According to r2SCAN+rVV10, an adsorbed Co monomer on Ru(0001) stretched biaxially by 3% has a distance to the closest Ru atom at the energetically most favorable site of 2.40 Å, a height above the topmost atom of the clean surface at the most stable adsorption site of 1.68 Å, a Bader charge at the lowest-energy site of 0.18 e, an abs(m_s) of the adatom from Hirshfeld partitioning, lowest-energy adsorption site of 2.29 μB and a hcp-site energy referenced to the fcc site of -0.205 eV.